Computed values

compound & symmetry & method & static refractive index n(0) & high-frequency dielectric constant ε$_{∞}$ & 589 nm refractive index & long-wavelength birefringence & optical anisotropy Δn (589 nm) & Abbe number V$_{d}$ \\
\hline
GeKNO & Pca2$_{1}$, orthorhombic & r2SCAN shifted to the HSE06 gap & 1.81 & 3.29 & 1.84 & 0.021 & 0.022 & 38 \\